crystal, space group, theory, atomic volume [Å^3/atom]
orthorhombic LiNaBi2Te4, Cmmm, SevenNet-l3i5 (machine-learned potential), 31.4